Calculated properties

HSE06-D3(BJ)//r2SCAN+rVV10 predicts that the reaction O-AlEt(OH)* + H2O → O-Al(OH)2* + C2H6 (co-reactant's ligand exchange; following O-H* + AlEt3 → O-AlEt2* + C2H6 and then O-AlEt2* + H2O → O-AlEt(OH)* + C2H6; the grafted Al is bonded to one O and one OH of the surface) on α-cristobalite SiO₂(101) slab with 4.9 single Si–OH groups per square nanometer of surface (1.63 nm² surface cell) (remark: r2SCAN+rVV10 missed its lab check on barriers) has an activation barrier (from the adsorbed state) of 1.42 eV, a transition-state energy (relative to the separated reactants) of 0.34 eV and a reverse barrier (from the adsorbed products) of 2.08 eV.